SiH2Cl2 adsorbed on the clean Ti(0001) surface, coverage 0.84 per nm², reacted: split into SiH (on Ti), H (on Ti) and 2 × Cl (on Ti), 1 Si-H and 2 Si-Cl bonds opened | r2SCAN+rVV10 (remark: the slab's magnetism is unchecked; the slab's magnetism is probably much exaggerated) | nonlocal dispersion term of the adsorption energy -0.44 eV
the aqueous equilibrium [GeF3]⁻ + F⁻ ⇌ [GeF4]²⁻ | PBE0-D3(BJ)/SMD//B3LYP-D4 with 12 explicit outer waters (remark: the same calculation in ωB97M-V/SMD missed its lab check; the method's mean absolute error on like measurements is 2.2 log units) | log10 of the binding constant at 25 °C -6.0
gas-phase dissociative electron attachment e⁻ + TeH(OSiMe3) → Te(OSiMe3) + H⁻ | r2SCAN-D4//ωB97X-D3(BJ) (remark: not checked against measurements) | thermochemical threshold energy at 0 K 1.85 eV
Pt2Ta in Cmcm, No. 63, r²SCAN geometry, cell setting with c < b < a | PBEsol | ballistic conductance per area (across the (111) plane) 0.480 ×10¹⁵ S/m²
polar orthorhombic Hf0.5Zr0.5O2 (space group 29) with a cation-site Ce fraction of 6.25%, εxx = εyy = +3% referred to the polar phase's (111) plane, this phase's own lowest-energy orientation, one SQS realization, Hf15Zr15Ce2O64 | r2SCAN+rVV10 | mean Bader charge of Ce 2.42 e | mean Bader charge of Hf 2.73 e | mean Bader charge of Zr 2.69 e | mean Bader charge of O -1.35 e
gas-phase reaction Sn(tfac)2 → Sn(tfac) + tfac, tfac: trifluoroacetylacetonato | a collision-limit estimate on CCSD(T)//PBE0-D3(BJ) (remark: not checked against measurements) | log10 of an upper bound on the high-pressure rate constant in s⁻¹ (200 °C) -19.5 | log10 of an upper bound on the high-pressure rate constant in s⁻¹ (300 °C) -12.3 | log10 of an upper bound on the high-pressure rate constant in s⁻¹ (400 °C) -7.3
dissociation of PdO(OH) into Pd(OH) and O in the gas phase | PBE0-D3(BJ)//ωB97X-D3(BJ) (remark: not checked against measurements) | bond dissociation energy at 0 K 2.84 eV
amorphous In-Ga-Zn oxide (In:Ga:Zn = 4:1:1), O atom (bonded to 2 In and 2 Zn; 2.85 Å from the defect) at an O vacancy holding one H (charge -1; as H on metal; the missing O was bonded to 3 In and 1 Zn; nearest metals Ga at 1.7 Å, In at 1.7 Å, In at 2.5 Å, In at 2.9 Å and Zn at 3.2 Å) | LAK on r2SCAN geometries (remark: such values missed their lab check; a learned potential made the glass; metals trap two of the electrons, and in HSE06 such forms are almost never as stable as charge +1) | quadrupole coupling C_Q of ¹⁷O 1.79 MHz
S substituting for Mo at the metastable form of the coincidence interface of tetragonal MoSi2(110) with O-terminated α-quartz SiO2(0001), one solute atom per 1.59 nm², matched at 9:7 surface cells, rotated by 19°, SiO2 strained by 4.4% and 4% | r2SCAN (remark: not checked against measurements; an idealized interface, with no sites tried inside the SiO2; the partner has distorted; the clean interface may be only metastable; the host has moments that may be an artifact; the conductor would break within itself first; the fracture surfaces are metastable; the bare oxygen-rich face may have a lower form) | free-surface segregation energy from a substitutional site in bulk MoSi2 (negative if bound) (solute on the MoSi2 fracture surface) -6.97 eV
amorphous oxide with a metal composition of In:Ga:Zn = 1:3:2, H atom (neighbours Ga at 1.56 Å (which has 3 O), Zn at 1.92 Å (3 O); nearest O at 2.51 and 2.71 Å) at an O vacancy holding two H (charge +1; as two H on metals; the missing O was bonded to 1 In, 1 Ga and 2 Zn; nearest metals Ga at 1.7 Å, Zn at 1.9 Å, Zn at 2.3 Å, In at 2.8 Å and Zn at 3.5 Å) | HSE06 on r2SCAN geometries (remark: a learned potential made the glass; this form is never the stable one in HSE06) | net s spin on the atom (in its PAW sphere) 0.013 electrons
amorphous In-Ga-Zn oxide (In:Ga:Zn = 5:1:3), In atom (bonded to 5 O; 2.94 Å from the defect) at an O vacancy (charge +2; the missing O was bonded to 3 In; nearest metals In at 2.3 Å, In at 2.6 Å, In at 2.6 Å, Zn at 2.9 Å and In at 2.9 Å) | LAK on r2SCAN geometries (remark: such values missed their lab check, which had only other elements; a learned potential made the glass) | quadrupole coupling C_Q of ¹¹⁵In 257 MHz
amorphous InGaZnO4 with 6.9 OH per nm², reaction [C6H6N]* + MoO2Cl2 → Cl* + [C6H6N]MoO2Cl at a full inhibitor layer of aniline (bound by aniline + OH* → C6H6N* + H2O; 4.3 per nm²), 1.16 nm² cell, gas at 10 Pa | transition-state theory on HSE06-D3(BJ)//r2SCAN+rVV10 (remark: not checked against measurements; from a constrained structure, not a true saddle; one patch of a glass that a learned potential made; the slab has a lower form; with estimated vibrations) | Arrhenius activation energy of the reaction from the adsorbed state (400 °C) 0.86 eV | log10 of the rate constant of the reaction from the adsorbed state in s⁻¹ (400 °C) 6.2 | log10 of the reverse rate constant in s⁻¹ (400 °C) 4.2 | log10 of the reaction probability per collision (400 °C) -5.8